Q: What does PBEsol give for ScLa₃O (Pm3̄m, no. 221)?
A: The density of states N(E) averaged over approximately EF ± 0.2 eV is 0.890 states/eV per atom, the GH is 34.35 GPa, the modulus of elasticity (Hill average) is 87.08 GPa, the single-crystal elastic constant C11 is 103.6 GPa, the single-crystal elastic constant C12 is 41.83 GPa and the single-crystal elastic constant C44 is 36.90 GPa.

Task: estimate the optPBE-vdW result for SnZnSb₂ (I4̄2d, no. 122) (+3.6% biaxial strain in (001), no Poisson relaxation).
Answer: lowest zone-center optical phonon frequency (negative if imaginary) 46.34 cm^-1